Calculated properties

gas-phase dissociative electron attachment e⁻ + CoCp(CO)(NCMe) → Co(CO)(NCMe)⁻ (rearranged) + Cp, NCMe: acetonitrile
functional: PBE0-D3(BJ)//ωB97X-D3(BJ)
remark: not checked against measurements; the double hybrid and the other functionals disagree; a ground state's spin is unsure
thermochemical reaction threshold ΔE(0 K): 2.02 eV